Calculated properties

compound  symmetry  case  method  result
ZrI2Cl  Amm2  -  r2SCAN+D3(BJ)  calculated band-gap energy 0.29 eV
YNb2B6  #191  -  PBEsol  DOS near EF (about ±0.2 eV) 0.226 states/eV per atom; Voigt–Reuss–Hill shear modulus 214.7 GPa; Young's modulus (Voigt–Reuss–Hill average) 502.9 GPa; elastic stiffness coefficient c11 561.1 GPa; elastic stiffness coefficient c12 69.73 GPa; elastic stiffness coefficient c13 156.1 GPa
HgZn5S6  #156  V_{Zn} (q = 0) (site 3 of 5), 36-atom simulation cell, with respect to the elemental phases  PET-OMAD-S+D3(BJ) (machine-learned potential)  E_f 3.98 eV
Ti2Ir3Sn2  #160  -  BEEF-vdW  calculated band-gap energy 0.00 eV